DFT results

1. gas-phase ligand exchange Al(CH3CH(CH3)O)(CH3)2 + GeH4 → AlH(CH3CH(CH3)O)(CH3) + GeH3CH3: PBE0-D3(BJ)//ωB97X-D3(BJ) (remark: not checked against measurements) activation enthalpy at 298 K relative to the separated reactants on the singlet surface 113.4 kJ mol⁻¹
2. a Si vacancy with added 3 H near the interface of SiO2 on Si(001) (model 2), 2.7 Å into the Si from interface 1: HSE06 (remark: one site in one model; includes a wider rearrangement of the stack; not checked against measurements) defect passivation energy with chemical potentials set by H2 molecules (Fermi energy at Si midgap, negative if exothermic) -1.91 eV
3. boron-doped GaAs (F-43m) with a dopant concentration of 3.4×10²⁰ atoms/cm³ (1.56% of the gallium replaced), neutral dopants in a periodic supercell, undoped r2SCAN lattice parameters, without SOC: r²SCAN (remark: not checked against measurements) conduction valley offset ΔEL from the band edge (undoped host) 0.410 eV, Δ(EL − Ec) of the L conduction valley on doping 0.017 eV
4. amorphous InGaZnO4 with 6.9 OH per nm², F atom (in C5HF6O2; bonded to C; one of 6 alike) of reacted hexafluoroacetylacetone (enol) (split into C5HF6O2 (on Ga) and H (on O)), coverage 0.86 per nm²: r2SCAN ΔSCF on r2SCAN+rVV10 geometries (remark: not checked against measurements; one small patch, and a learned potential made the glass; the surface is metastable, as it has a lower form; other products may be lower) core-level F 1s binding-energy shift relative to F bonded to C in gaseous Hhfac, a mean over 6 such atoms -1.01 eV, initial-state part of the F 1s shift (relative to F bonded to C in gaseous Hhfac, a mean over 6 such atoms) -0.28 eV, final-state (screening) part of the F 1s shift (relative to F bonded to C in gaseous Hhfac, a mean over 6 such atoms) -0.73 eV
5. gas-phase dissociative electron attachment e⁻ + BMe2(NC4H8) → BMe(NC4H8) + CH3⁻, ligand: pyrrolidino: B2GP-PLYP-D3(BJ)//ωB97X-D3(BJ) (remark: not checked against measurements) Eth (thermochemical, 0 K) 4.36 eV
6. α-Al2O3, Ag interstitial (Ag_i), charge 0, spin 1/2, about C3 symmetry, nucleus: Al with 3 O at 1.78 Å and 1 Ag at 2.17 Å, with the most spin: PBEsol on HSE06 geometries (remark: this charge is never the stable one) quadrupole coupling constant CQ(²⁷Al) -15.4 MHz, net unpaired spin inside the atomic Voronoi polyhedron 0.246 electrons
7. the gas-phase oxidative addition NbCp(CO)3 + CH3OH → NbH(CH3O)Cp(CO)3: transition-state theory with Eckart tunneling on r2SCAN-D4//ωB97X-D3(BJ) (remark: the same calculation in ωB97M-V missed its lab check on rates; may be far slower at low pressure) log10 of the high-pressure-limit rate constant (cm³ molecule⁻¹ s⁻¹) at 100 °C -16.8, log10 of the high-pressure-limit rate constant (cm³ molecule⁻¹ s⁻¹) at 200 °C -16.4, log10 of the high-pressure-limit rate constant (cm³ molecule⁻¹ s⁻¹) at 300 °C -16.1, log10 of the high-pressure-limit rate constant (cm³ molecule⁻¹ s⁻¹) at 400 °C -15.8
8. a shorted capacitor of wurtzite AlN (0001) between RhAl(110) electrodes, 8 cation planes thick, CsCl-type RhAl strained to fit the film, abrupt single-domain model, polarized from bottom to top, with one N vacancy in the outermost layer at the top interface, one per 83 Å², neutral cell, planes counted from the interface that the polarization points away from: r2SCAN+rVV10 (remark: not checked against measurements; the electrode is strained by up to 6.4%) polar cation–anion off-centring along the film normal in cation layer 7 0.59 Å, polar cation–anion off-centring along the film normal in cation layer 8 0.64 Å
9. Si2Cl6* → 2SiCl3* step on Si-terminated TaSi2(10-12) + 7.9 Cl/nm², surface cell area 1.53 nm²: harmonic transition-state theory on rev-vdW-DF2 (remark: this method missed its lab check on clean surfaces' barriers; the surface itself rearranges; the layer rearranges into a lower form than its reference; an adsorbed state may be short-lived; the barrier may be too high, as the path starts above the reactants' lowest state; counts from the reactant's rearranged layer; the top may be too high, as its layer is in a higher form than the reactant's; may include a further rebuilding of the surface; DFT didn't follow the whole path; may be too fast, as any rise to the separated fragments isn't counted) 200 °C forward rate constant, log10(k/s⁻¹) -16.7, 300 °C forward rate constant, log10(k/s⁻¹) -11.8, 400 °C forward rate constant, log10(k/s⁻¹) -8.3
10. amorphous oxide of In and Ga in the atomic ratio 1:5, O atom (bonded to 1 In and 2 Ga; 2.42 Å from the defect) at an O vacancy holding one H (charge -1; as H on metal; the missing O was bonded to 1 In and 2 Ga; nearest metals Ga at 1.7 Å, In at 1.9 Å, Ga at 2.1 Å, Ga at 3.1 Å and Ga at 3.6 Å): r²SCAN (remark: not checked against measurements; a learned potential made the glass; metals trap two of the electrons, and in HSE06 such forms are almost never as stable as charge +1; without the cell's charged background, about 0.2 eV higher per unit of positive charge; with the core hole its sign may differ) O 1s XPS binding energy shift (initial-state approximation) referenced to the mean of all O sites in the defect-free film -0.13 eV, initial-state oxygen 1s core-electron binding energy minus that of the same atom without the defect -0.12 eV
11. the reaction AlI3* → AlI2* + I* on Al/Ni-terminated NiAl(110) precovered with 2.4 acac per nm², 1.64 nm² cell, acac: acetylacetonate: optB88-vdW//rev-vdW-DF2 (remark: the same calculation in rev-vdW-DF2 missed its lab check on clean surfaces' barriers; it may split as it lands; the saddle has no imaginary mode on a rigid slab; DFT didn't follow the whole path) intrinsic activation energy of the surface step, from the adsorbed reactant 0.06 eV
12. amorphous In-Zn oxide (In:Zn = 1:2), Zn atom (bonded to 4 O; 3.86 Å from the defect) at an O vacancy holding one H (charge -1; as H on metal; the missing O was bonded to 4 Zn; nearest metals Zn at 1.8 Å, Zn at 1.8 Å, Zn at 2.0 Å, Zn at 2.1 Å and Zn at 2.9 Å): LAK on r2SCAN geometries (remark: such values missed their lab check; a learned potential made the glass; it may ionize in a larger cell; metals trap two of the electrons, and in HSE06 such forms are almost never as stable as charge +1) C_Q(⁶⁷Zn) 19.9 MHz